{"compound": "titanium monosulphide", "space_group": "F-43m", "method": "PET-OMat-S (machine-learned potential)", "ΔEf [eV/atom]": -0.97, "measured": "TiS (P63/mmc): formation enthalpy = -65 kcal/mol (298 K)"}
{"compound": "Ta3Si4C5Ge2", "space_group": "Cm", "method": "DFT-r2SCAN", "ΔEf [eV/atom]": 0.15}